Computed values

formula; space group; theory; remark; energy of mixing ΔE_mix (reference states: ScRhPtZn and ScIrPtZn, both in space group F-43m) [meV/atom]
Sc2IrRhPt2Zn2; P-4m2, tetragonal; vdW-DF-cx; doubtful: it includes the strain energy of another functional's geometry; -1.016